[r²SCAN] tetragonal Cs2CuGaBi2 [#84]: crystal density = 5.62 g cm⁻³, formation energy with respect to competing phases = 140 meV/atom, cohesive energy per atom = 2.38 eV/atom
[r²SCAN] orthorhombic Y5ZrAl3Si6 [#44]: incompressibility = 99 GPa
[r²SCAN] tetragonal NaCa12BiSn4Te18 (110) surface [#123]: IP = 4.2 eV
[r²SCAN] MgMo6Se8 [P-1], (010) surface: work function Φ = 5.2 eV